Simulation summary

According to rSCAN, a neutral missing copper atom (VCu) (site 2 of 2) in AuCu$_6$In (space group P-6m2) (vs. pure elements, 24 atoms/cell) (remark: doubtful: it includes the strain energy of another functional's geometry) has a formation enthalpy of 0.72 eV. According to PET-OMat-S+D3(BJ) (machine-learned potential), a neutral As vacancy (4-fold site) in LaCuCdAs2 (space group P3m1) (45-atom cell, from the pure elements) has a formation enthalpy of 2.10 eV. At the PBEsol level, a neutral indium-on-aluminum antisite defect (InAl) in Li$_2$InAlSe$_4$ (space group I-42m) (vs. pure elements, 40 atoms/cell) shows a formation enthalpy of 0.89 eV. According to rSCAN, a neutral Al vacancy in YSc3Al2N6 (space group P2/m) (24-atom cell, from the pure elements) (remark: doubtful: it includes the strain energy of another functional's geometry) has a formation enthalpy of 6.60 eV. At the HSE06 level, a neutral tin-on-magnesium antisite defect (SnMg) (5-fold site) in SrMg$_2$Sn$_2$ (space group P4/nmm) (vs. pure elements, 30 atoms/cell) (remark: doubtful: it includes the strain energy of another functional's geometry) shows a formation enthalpy of 0.90 eV. According to WC, a neutral missing yttrium atom (VY) in Y$_3$Fe$_4$Si$_4$ (space group I-43m) (vs. pure elements, 33 atoms/cell) (remark: doubtful: it includes the strain energy of another functional's geometry) has a formation enthalpy of 3.70 eV. At the r2SCAN+rVV10 level, a neutral Ru vacancy (14-fold site) in Ru3IrCu2Al6 (space group P4/mmm) (48-atom cell, from the pure elements) shows a formation enthalpy of 1.66 eV. At the PET-OMAD-S (machine-learned potential) level, a neutral In vacancy (site 3 of 3) in In6N5As (space group P31m) (36-atom cell, from the pure elements) shows a formation enthalpy of 2.98 eV.